Compound; Symmetry; Functional; Position of the reflectivity dip [nm]; Reflectance at the dip minimum [%]
PtHfMg; P4/nmm; r²SCAN; 690; 60
Al3Au4La2Ge; P-4m2; r²SCAN; 400; 39
In6NiY; P4/mmm; r²SCAN; 740; 60
ScZnAl; P63/mmc; r²SCAN; 420; 38
PtIr3Mg2Ge4; P-4m2; r²SCAN; 650; 52
ordered CaCu2Sn0.5Ge1.5; P-4m2; r²SCAN; 480; 33
In3AuMg12; P4/mmm; r²SCAN; 480; 79
Ca2Cu3ZnGe4; P-4m2; r²SCAN; 520; 38
IrRuScY; F-43m; r²SCAN; 410; 34
PdCoMn2; P4/mmm; r²SCAN; 530; 44
Ni4SrSi6; I-42m; r²SCAN; 690; 42
ordered Sr0.5Ca0.5RhIn2; Amm2; r²SCAN; 420; 44
RhCrO4; Cmmm; r2SCAN+U; 570; 18
Bi2La4O; I4/mmm; r2SCAN+rVV10; 490; 31
BiFeYLa2; P4/mmm; r2SCAN+rVV10; 480; 44
ordered TiNiCuGa0.5Al0.5; P-4m2; r²SCAN; 620; 41